When an O atom (bonded to 2 Ga and 1 Zn; 3.11 Å from the defect) at an O vacancy (charge 0; the missing O was bonded to 2 Ga and 1 Zn; nearest metals Zn at 1.6 Å, Ga at 1.8 Å, Ga at 1.8 Å, Zn at 3.2 Å and In at 3.4 Å) in amorphous InGaZnO4 generated with a cooling rate of 270 K/ps is calculated with HSE06 on r2SCAN geometries (remark: such values missed their lab check; a learned potential made the glass), the oxygen-17 quadrupolar coupling C_Q is 4.90 MHz.